First-principles data

formula	case	functional	remark	result
silicon (Si)	fluorine–oxygen complex (F_i–O_i), charge -1, Cs symmetry, local vibrational mode: the highest of 2, an asymmetric Si-O-Si stretch	r2SCAN meta-GGA	-	ν_harm 989 1/cm; ω_harm (64-site cell, 1 k-point) 1000 1/cm; harmonic frequency ω with the defect oxygen atom labeled as ¹⁸O instead of ¹⁶O 946 1/cm
amorphous SiO2 slab bearing 4.1 OH per square nanometer of surface	band of the Si-H stretch of SiH3 bonded to O (the lower in wavenumber of 2 such; one mode per cell) at the reacting site after the step O-H* + SiH3(NiPr2) → O-SiH3* + HNiPr2, 1.5 nm² cell	rev-vdW-DF2	such values missed their lab check in r2SCAN+rVV10; one small patch, and a learned potential made the glass; the product may have lower forms	ν̃_harm 2093 1/cm